DFT results

With PBE0-D3(BJ)/SMD//B3LYP-D4, we obtain for H3O⁺-mediated hydrolysis of the Si-H bond of the Si(GeH3)3-H cluster (model for SiGe) in water (1 M etchant, +3 explicit H2O, direct reaction, no adduct formed) (remark: this method missed its lab check; the change with temperature is unreliable; probably too high, as the hydronium must stay beside the bond) a base-10 logarithm of the per-bond Eyring rate in s⁻¹ at 80 °C and an etchant concentration of 1 mol L⁻¹ of -8.6 and a base-10 logarithm of the per-bond Eyring rate in s⁻¹ at 160 °C and an etchant concentration of 1 mol L⁻¹ of -6.3.

Calculations on acidic hydrolytic cleavage of the Hf-O bond joining Hf(OH)3 and OSi(OH)3 by H3O⁺ in aqueous solution, as a cluster model of hafnium silicate (1 M etchant, +3 explicit H2O, hydrolytic cleavage) with ωB97M-V/C-PCM//B3LYP-D4 (remark: this method missed its lab check; the change with temperature is unreliable; the metal has fewer neighbors than in many solids, so may react far more easily than its film; the metal may hold too few waters; ωB97M-V's barriers on metals are below measured ones; forms with a further bridge, which can be much lower, were left out) yield a base-10 logarithm of the per-bond Eyring rate in s⁻¹ at 80 °C and an etchant concentration of 1 mol L⁻¹ of 3.8 and a base-10 logarithm of the per-bond Eyring rate in s⁻¹ at 160 °C and an etchant concentration of 1 mol L⁻¹ of 5.2.